DFT results

When Mn_W defect in a free-standing 2H-WS2 monolayer is calculated with dielectric-dependent range-separated hybrid r2SCAN, the favored charge state with the Fermi energy at the gap centre is 0.00 e, the most positive stable charge state is 1 e and the lowest stable charge state is -1 e.
When C_S in freestanding 1L MoS2 (2H phase, biaxial strain ε = +2%) is calculated with HSE, the favored charge state with the Fermi energy at the gap centre is 0.00 e, the most positive stable charge state is 0.00 e and the lowest stable charge state is -1 e.
When O on an outer site of S in free-standing monolayer TiS3 is calculated with r2SCAN+rVV10, the favored charge state with the Fermi energy at the gap centre is 0.00 e.
We ran dielectric-dependent range-separated hybrid r2SCAN on nitrogen occupying one zirconium site in a single layer of β-ZrNCl in vacuum and found that its favored charge state with the Fermi energy at the gap centre is 1 e, its most positive stable charge state is 1 e and its lowest stable charge state is -2 e.
We ran HSE on Br_Se defect in a free-standing 2H-MoSe2 monolayer (remark: a charge is only barely stable) and found that its favored charge state with the Fermi energy at the gap centre is 1 e, its most positive stable charge state is 1 e and its lowest stable charge state is -1 e.
When Pd_Te defect in a free-standing 2H-MoTe2 monolayer is calculated with HSE, the favored charge state with the Fermi energy at the gap centre is 0.00 e, the most positive stable charge state is 0.00 e and the lowest stable charge state is -1 e.
When OH on an outer site of N in free-standing monolayer MoSi2N4 is calculated with rev-vdW-DF2, the favored charge state with the Fermi energy at the gap centre is 0.00 e.
We ran HSE on isolated K adatom on an unsupported InSe monolayer and found that its favored charge state with the Fermi energy at the gap centre is 1 e, its most positive stable charge state is 1 e and its lowest stable charge state is 0.00 e.
We ran r2SCAN+rVV10 on Cr_Se defect in a free-standing 2H-WSe2 monolayer and found that its favored charge state with the Fermi energy at the gap centre is 0.00 e.
When freestanding 1T-HfS2 monolayer with one F adatom is calculated with rev-vdW-DF2, the favored charge state with the Fermi energy at the gap centre is -1 e.
We ran rev-vdW-DF2 on a vacancy of Ge in free-standing monolayer GeS (puckered) and found that its favored charge state with the Fermi energy at the gap centre is 0.00 e.
We ran r2SCAN+rVV10 on an adatom of H on the S face on free-standing monolayer WSSe (Janus 2H) and found that its favored charge state with the Fermi energy at the gap centre is 1 e.